Simulation summary

Crystal; System; Functional; Remark; Result
amorphous HfO2 with 6.7 OH per nm²; C atom (bonded to 2 C and S) of intact adsorbed PhSH, coverage 0.84 per nm²; r2SCAN+rVV10; one small patch, and a learned potential made the glass; "shortest C–C bond 1.39 Å; longest C–C bond length 1.40 Å; bond distance R(C–S) 1.77 Å; vertical offset Δz from the highest non-H atom of the pre-adsorption surface -0.1 Å"
α-cristobalite SiO2(101) slab with single (Q3) silanols at a coverage of 4.9 nm⁻²; "C atom (in C7H11Ru; bonded to 3 C and Ru; one of 2 alike) of the adsorbed product of the step O-H* + Ru(EtCp)(dmpd) → O-Ru(dmpd)* + EtCpH (dmpd = 2,4-dimethylpentadienyl), coverage 0.61 per nm²"; r2SCAN+rVV10; the product may have lower forms; "shortest C–C bond 1.42 Å; longest C–C bond length 1.50 Å; bond distance R(C–Ru) 2.15 Å; vertical offset Δz from the highest non-H atom of the pre-adsorption surface 2.5 Å"